Sr2ZrTiO6 (C2/m) by PBEsol → mean atomic volume 12.7 A^3/atom
Mg2KGaS4 (I-42m), on the lattice of Mg2AgGaS4 by r2SCAN (remark: without LO-TO splitting) → highest optical phonon frequency at Γ 411 cm⁻¹
BeS (P-3m1), -1% biaxial strain in the (0001) plane by HSE06+D3 → calculated energy gap 4.63 eV; vs experiment: unstrained BeS (F-43m): band gap 5.5 eV
triclinic PdPtSn₂S₈ (#2), under biaxial strain of +2.4% in the (100) plane by HSE06+D3(BJ) (remark: without LO-TO splitting) → highest optical phonon frequency at Γ 353 cm⁻¹
tetragonal V₄NbB₄ (#87), using the V₄NbC₄ cell parameters by LDA → average DOS within approximately ±0.2 eV of the Fermi level 0.496 states/eV per atom
trigonal Sc₆O (#162), uniaxial [0001] strain of -4.5% by PBEsol → average DOS within approximately ±0.2 eV of the Fermi level 1.352 states/eV per atom, strain-induced change in total energy 15.34 meV atom⁻¹, uniaxial stress (tension positive) -5.531 GPa
FeP (Cmcm) by PBEsol (remark: without LO-TO splitting) → highest optical phonon frequency at Γ 354 cm⁻¹
tetragonal BaWO₄, ε_biax = -3% in the (001) plane, all other strains zero by r2SCAN → average nearest-neighbor distance 1.930 Å, shortest Ba–neighbor distance in the first coordination shell 2.692 Å, maximum first-shell Ba–neighbour separation r_max 2.702 Å